Crystal & Case & Theory & Remark & Result \\
\hline
initially bare Ru(10-10), after adsorbing 17.4 Br per nm² & reaction Br(g) → Br(surface), 0.92 nm² cell & r2SCAN+rVV10 & this method missed its lab check; a lower structure may exist; a rebuilt layer, which a real surface needn't reach; its electronic state is in doubt; r2SCAN+rVV10's magnetism here may be an artefact & mean reaction energy between zero coverage and this coverage -2.53 eV \\
diamond(111), with one H on each top C atom, after replacing 1.1 H per nm² by F & reaction H(surface) + HF(g) → F(surface) + H2(g), 0.88 nm² surface cell & r2SCAN+rVV10 & this method missed its lab check on metals & mean reaction energy between zero coverage and this coverage 0.61 eV \\
initially bare (110)-oriented rutile SnO2 after replacement of 2.3 × 10¹⁴ O atoms/cm² with 2 Br per atom removed & reaction O(surface) + 2 HBr(g) → 2 Br(surface) + H2O(g), 1.29 nm² surface cell & r2SCAN+rVV10 & not checked against measurements; sensitive to the slab's thickness & mean reaction energy between zero coverage and this coverage -2.49 eV; incremental reaction energy, averaged from 1.6 per nm² up to this coverage -2.34 eV \\
Nb(110) slab, initially bare, with O surface coverage of 26.1 atoms per square nanometre & reaction H2O(g) → O(surface) + H2(g), 0.92 nm² surface cell & rev-vdW-DF2//r2SCAN+rVV10 & r2SCAN+rVV10 missed its lab check; a rebuilt layer, which a real surface needn't reach & mean reaction energy between zero coverage and this coverage -2.01 eV \\
ZrN (100) surface, bare before adsorption, with 2.4 × 10¹⁴ Cl atoms/cm² adsorbed & reaction Cl(g) → Cl(surface), 0.84 nm² surface cell & r2SCAN+rVV10 & not checked against measurements & mean reaction energy between zero coverage and this coverage -4.75 eV \\
GaN (10-10) surface, bare before adsorption, with 4.1 × 10¹⁴ H atoms/cm² adsorbed & reaction 1/2 H2(g) → H(surface), 0.99 nm² surface cell & r2SCAN+rVV10 & not checked against measurements & mean reaction energy between zero coverage and this coverage -1.01 eV; incremental reaction energy, averaged from 2.0 per nm² up to this coverage -1.07 eV \\
initially bare 4H-SiC(11-20) after adsorption of 14.9 F per nm² & reaction HF(g) → F(surface) + 1/2 H2(g), 1.07 nm² surface cell & r2SCAN+rVV10 & this method missed its lab check on metals; a rebuilt layer, which a real surface needn't reach & mean reaction energy between zero coverage and this coverage -1.66 eV \\
I-adsorbed Si(111) (θ = 3.9 I/nm², clean starting surface: 2×2 with adatoms and rest atoms) & reaction HI(g) → I(surface) + 1/2 H2(g), 1.53 nm² surface cell & r2SCAN+rVV10 & this method missed its lab check on metals; a rebuilt layer, which a real surface needn't reach & mean reaction energy between zero coverage and this coverage -1.99 eV \\
Rh(111) slab, initially bare, with N surface coverage of 1.3 atoms per square nanometre & reaction NH3(g) → N(surface) + 3/2 H2(g), 0.75 nm² surface cell & rev-vdW-DF2//r2SCAN+rVV10 & r2SCAN+rVV10 missed its lab check; its electronic state is in doubt; r2SCAN+rVV10's magnetism here may be an artefact & mean reaction energy between zero coverage and this coverage 0.35 eV \\
La2O3 (0001) facet (hexagonal phase, hydroxylated with OH, rearranged) after an areal HCl uptake of 5.0 nm⁻² & reaction HCl(g) → HCl(surface, split or whole), 1.20 nm² surface cell & HSE06//r2SCAN+rVV10 & not checked against measurements; a rebuilt layer, which a real surface needn't reach & mean reaction energy between zero coverage and this coverage -2.07 eV; incremental reaction energy, averaged from 3.3 per nm² up to this coverage -2.17 eV \\
Cu(100) slab, initially bare, with S surface coverage of 7.9 atoms per square nanometre & reaction S(g) → S(surface), 1.01 nm² surface cell & RPBE//r2SCAN+rVV10 & r2SCAN+rVV10 missed its lab check & mean reaction energy between zero coverage and this coverage -3.76 eV \\
Ir(111) slab, initially bare, with O surface coverage of 3.9 atoms per square nanometre & reaction 1/2 O2(g) → O(surface), 0.76 nm² surface cell & RPBE//r2SCAN+rVV10 & r2SCAN+rVV10 missed its lab check & mean reaction energy between zero coverage and this coverage -1.39 eV; incremental reaction energy, averaged from 1.3 per nm² up to this coverage -1.36 eV \\
Ge(110)-H surface with 4.4 nm⁻² of additional adsorbed H on top of one H per top Ge atom & reaction 1/2 H2(g) → H(surface), 1.36 nm² surface cell & HSE06//r2SCAN+rVV10 & r2SCAN+rVV10 missed its lab check on metals; a rebuilt layer, which a real surface needn't reach & mean reaction energy between zero coverage and this coverage 0.18 eV \\
AlN(0001) with 4.0 × 10¹⁴ HF/cm² adsorbed on an initial termination of 75% Al–NH2 and 25% Al–NH3 & reaction HF(g) → HF(surface, split or whole), 1.00 nm² surface cell & r2SCAN+rVV10 & not checked against measurements; the polar slab has an unscreened field & incremental reaction energy, averaged from 2.0 per nm² up to this coverage -1.73 eV \\
Au(100) slab, initially bare, with F surface coverage of 23.8 atoms per square nanometre & reaction 1/2 F2(g) → F(surface), 1.34 nm² surface cell & r2SCAN+rVV10 & this method missed its lab check; a rebuilt layer, which a real surface needn't reach & mean reaction energy between zero coverage and this coverage -1.77 eV; incremental reaction energy, averaged from 17.8 per nm² up to this coverage -1.53 eV \\
W(110) slab, initially bare, with I surface coverage of 4.7 atoms per square nanometre & reaction HI(g) → I(surface) + 1/2 H2(g), 0.85 nm² surface cell & RPBE//r2SCAN+rVV10 & r2SCAN+rVV10 missed its lab check & mean reaction energy between zero coverage and this coverage -1.86 eV \\
surface formed by adsorbing HBr on bare GaAs(110) at an areal density of 4.4 nm⁻² & reaction HBr(g) → HBr(surface, split or whole), 1.35 nm² surface cell & HSE06//r2SCAN+rVV10 & r2SCAN+rVV10 missed its lab check on metals & mean reaction energy between zero coverage and this coverage -1.35 eV; incremental reaction energy, averaged from 2.2 per nm² up to this coverage -1.41 eV \\
NbN(100), bare before modification, with each of 1.3 N per nm² replaced by 3 Cl & reaction N(surface) + 3 HCl(g) → 3 Cl(surface) + NH3(g), 0.78 nm² surface cell & r2SCAN+rVV10 & not checked against measurements & mean reaction energy between zero coverage and this coverage -4.02 eV \\
initially bare (110)-oriented rutile GeO2 after replacement of 8.4 × 10¹⁴ O atoms/cm² with 2 F per atom removed & reaction O(surface) + F2(g) → 2 F(surface) + 1/2 O2(g), 1.07 nm² surface cell & r2SCAN+rVV10 & not checked against measurements; sensitive to the slab's thickness & mean reaction energy between zero coverage and this coverage -4.20 eV \\
HF/hydroxylated m-ZrO2(001), θ(HF) = 1.9 nm⁻², bridging OH before adsorption 7.5 nm⁻² & reaction HF(g) → HF(surface, split or whole), 1.07 nm² surface cell & RPBE//r2SCAN+rVV10 & not checked against measurements & mean reaction energy between zero coverage and this coverage -0.85 eV; incremental reaction energy, averaged from 0.9 per nm² up to this coverage -0.85 eV \\
Mo(211) slab, initially bare, with S surface coverage of 1.0 atoms per square nanometre & reaction 1/2 S2(g) → S(surface), 0.97 nm² surface cell & RPBE//r2SCAN+rVV10 & r2SCAN+rVV10 missed its lab check; r2SCAN+rVV10's magnetism here may be an artefact & mean reaction energy between zero coverage and this coverage -3.01 eV \\
initially bare α-quartz SiO2(0001), closed by siloxane bridges, after replacing 0.7 O per nm² by 2 Cl each & reaction O(surface) + 2 HCl(g) → 2 Cl(surface) + H2O(g), 1.44 nm² cell & RPA@PBEsol//r2SCAN+rVV10 & not checked against measurements; a rebuilt layer, which a real surface needn't reach & mean reaction energy between zero coverage and this coverage 0.21 eV \\
TiN (100) surface, bare before adsorption, with 8.4 × 10¹⁴ S atoms/cm² adsorbed & reaction S(g) → S(surface), 0.71 nm² surface cell & r2SCAN+rVV10 & not checked against measurements; a rebuilt layer, which a real surface needn't reach; the slab may be too thin & mean reaction energy between zero coverage and this coverage -3.83 eV \\
initially bare Al(100), after adsorbing 6.3 N per nm² & reaction 1/2 N2(g) → N(surface), 1.27 nm² cell & r2SCAN+rVV10 & this method missed its lab check; a rebuilt layer, which a real surface needn't reach & mean reaction energy between zero coverage and this coverage -1.97 eV; incremental reaction energy, averaged from 3.1 per nm² up to this coverage -2.22 eV \\